DFT results

Sc3Pd12Sb (P4/mmm, #123), neutral Pd-site vacancy (V_Pd) (site 2 of 5), 32-atom cell, from the pure elements | PET-MAD-S 1.6 (machine-learned potential) | formation energy E_f: 1.1 eV
Ti4TaC4 (I4/m, #87), neutral interstitial H atom (H_i), 36-atom cell, from the pure elements | r²SCAN | formation energy E_f: -0.6 eV
Ga7P3As2Sb2 (P1, #1), neutral Sb-site vacancy (V_Sb) (site 2 of 2), 28-atom cell, from the pure elements | MS-PBEl (remark: doubtful: it includes the strain energy of another functional's geometry) | formation energy E_f: 2.4 eV
ordered Sn0.75Ge0.25O2 (Pmmm, #47), neutral O-site vacancy (V_O) (site 1 of 4), 24-atom cell, from the pure elements | SevenNet-0 (machine-learned potential) | formation energy E_f: 4.2 eV
MgCdZn2Se4 (Pmm2, #25), neutral Zn antisite on the Cd site (Zn_Cd), 32-atom cell, from the pure elements | HSE06 | formation energy E_f: -0.2 eV
Ga4N3P (Pmn21, #31), neutral N-site vacancy (V_N) (site 2 of 2), 32-atom cell, from the pure elements | r²SCAN | formation energy E_f: 2.8 eV
Hf4S2Se5Te (Pm, #6), neutral Se-site vacancy (V_Se) (site 2 of 5), 48-atom cell, from the pure elements | HSE06+D3(BJ) (remark: doubtful: it includes the strain energy of another functional's geometry) | formation energy E_f: 4.4 eV
YHfNi2Al4 (Amm2, #38), neutral Y-site vacancy (V_Y), 32-atom cell, from the pure elements | HSE06 (remark: doubtful: it includes the strain energy of another functional's geometry) | formation energy E_f: 3.6 eV
AgAuS2 (C2/m), neutral Au vacancy, 36-atom cell, from the pure elements | BLYP (remark: doubtful: it includes the strain energy of another functional's geometry) | formation energy E_f: 1.7 eV
GaAlPSb (P3m1, #156), neutral Al antisite on the Ga site (Al_Ga) (site 3 of 3), 48-atom cell, from the pure elements | TM (remark: doubtful: it includes the strain energy of another functional's geometry) | formation energy E_f: 0.0 eV
YSc4Ir5 (P4/mmm), neutral Sc-on-Y antisite, 40-atom cell, from the pure elements | PBEsol | formation energy E_f: -0.5 eV
CaY2SnN (P4/mmm, #123), neutral interstitial B atom (B_i), 30-atom cell, from the pure elements | PBEsol | formation energy E_f: 1.4 eV
IrZnGa (P-62m, #189), neutral Zn-site vacancy (V_Zn), 27-atom cell, from the pure elements | PBEsol | formation energy E_f: 1.6 eV
Ta2Ni5 (C2/c, #15), neutral Ni-site vacancy (V_Ni) (11-fold site), 28-atom cell, Ni-rich | MACE-MPA-0 (machine-learned potential) | formation energy E_f: 1.8 eV
InAl3As2Sb2 (P-4m2), neutral As vacancy, 32-atom cell, from the pure elements | PBEsol | formation energy E_f: 2.9 eV
Ca2Ir5B4 (Fmmm, #69), neutral Ir-site vacancy (V_Ir) (site 1 of 3), 44-atom cell, from the pure elements | r²SCAN+SOC | formation energy E_f: 3.0 eV
SrPt2Zn3 (P6/mmm), neutral O interstitial, 36-atom cell, from the pure elements | SevenNet-l3i5 (machine-learned potential) | formation energy E_f: -2.3 eV
Ca2ScPt4Si3 (C222, #21), neutral Si-site vacancy (V_Si) (8-fold site), 30-atom cell, from the pure elements | r²SCAN-L (remark: doubtful: it includes the strain energy of another functional's geometry) | formation energy E_f: 1.9 eV
Ta2O5 (tantalum(V) oxide) (Cmmm, #65), neutral Ta-site vacancy (V_Ta), 28-atom cell, Ta-rich | r²SCAN | formation energy E_f: 14.5 eV
Nb4B2SnS (P-6m2, #187), neutral S-site vacancy (V_S), 32-atom cell, from the pure elements | PET-OMAD-S (machine-learned potential) | formation energy E_f: 3.3 eV
GeSi2 (P2/m), neutral Ge vacancy (site 2 of 2), 48-atom cell, Ge-rich | PBEsol | formation energy E_f: 3.4 eV
rock salt lead monotelluride, neutral Pb antisite on the Te site (Pb_Te), 32-atom cell, Te-rich | MACE-MPA-0 (machine-learned potential) | formation energy E_f: 2.7 eV
Mg8Bi (I4/mmm), neutral Bi vacancy, 72-atom cell, Mg-rich | vdW-DF-C09 (remark: doubtful: it includes the strain energy of another functional's geometry) | formation energy E_f: 1.3 eV
MgZnSn3O8 (Cm, #8), neutral Sn-site vacancy (V_Sn) (site 1 of 2), 26-atom cell, from the pure elements | WC (remark: doubtful: it includes the strain energy of another functional's geometry) | formation energy E_f: 10.3 eV